Ca4FeMnNiC5 (space group Cm, no. 8) was studied in PBEsol, where its average distance from Ni to its 2 nearest neighbors equals 1.800 Å and its average distance from Mn to its 2 nearest neighbors equals 1.896 Å. Ca4FeNi2C5 (space group C2/m, no. 12) was studied in PBEsol (remark: not the ground state), where its average distance from Ni to its 2 nearest neighbors equals 1.802 Å.